First-principles data

amorphous form of InGaZnO<sub>4</sub>, O atom (bonded to 1 In, 2 Ga and 1 Zn at 1.86 to 2.29 Å), undefected host, quenched structure no. 5; HSE06 on r2SCAN geometries (remark: such values missed their lab check; a learned potential made the glass); C_Q(¹⁷O): -3.39 MHz